Calculated properties

Within DFT-r2SCAN, 2H-NaTaS$_2$ is found to have a cooling rate of a hot electron by polar phonons of 0.396 eV/ps, a time between a hot electron's emissions of polar phonons of 52.5 fs, a mass of a hot electron of 0.569 mₑ, a cooling rate of a hot hole by polar phonons of 0.422 eV/ps, a time between a hot hole's emissions of polar phonons of 49.4 fs and a mass of a hot hole of 0.641 mₑ.

Within r²SCAN+rVV10, cubic rubidium selenide is found to have a cooling rate of a hot electron by polar phonons of 1.115 eV/ps, a time between a hot electron's emissions of polar phonons of 7.6 fs, a mass of a hot electron of 0.344 mₑ and a difference 1/ε∞ − 1/ε0 behind the cooling of 0.1399.

Within DFT-r2SCAN, Cd$_2$O(OH)$_2$ (P$\bar{3}$m1) is found to have a cooling rate of a hot electron by polar phonons of 7.711 eV/ps, a time between a hot electron's emissions of polar phonons of 6.3 fs, a mass of a hot electron of 0.281 mₑ and a difference 1/ε∞ − 1/ε0 behind the cooling of 0.1525.

Within r²SCAN+rVV10, Na$_2$ZnSe$_2$ (Ibam) is found to have a cooling rate of a hot electron by polar phonons of 1.632 eV/ps, a time between a hot electron's emissions of polar phonons of 10.6 fs, a mass of a hot electron of 0.230 mₑ and a difference 1/ε∞ − 1/ε0 behind the cooling of 0.1181.

Within r²SCAN+rVV10, BaHfN2 (P4/nmm) is found to have a cooling rate of a hot electron by polar phonons of 9.233 eV/ps, a time between a hot electron's emissions of polar phonons of 6.3 fs, a mass of a hot electron of 0.391 mₑ and a difference 1/ε∞ − 1/ε0 behind the cooling of 0.1144.

beta-LiAsSe$_2$ was studied in DFT-r2SCAN, where its cooling rate of a hot electron by polar phonons equals 1.144 eV/ps, its time between a hot electron's emissions of polar phonons equals 18.0 fs, its mass of a hot electron equals 0.371 mₑ, its cooling rate of a hot hole by polar phonons equals 1.776 eV/ps, its time between a hot hole's emissions of polar phonons equals 11.5 fs and its mass of a hot hole equals 0.981 mₑ.

Within r²SCAN+rVV10, Ba$_6$SnN$_2$Te (P$\bar{6}$m2) is found to have a cooling rate of a hot electron by polar phonons of 1.880 eV/ps, a time between a hot electron's emissions of polar phonons of 11.6 fs, a mass of a hot electron of 0.834 mₑ, a cooling rate of a hot hole by polar phonons of 1.579 eV/ps, a time between a hot hole's emissions of polar phonons of 13.9 fs and a mass of a hot hole of 0.499 mₑ.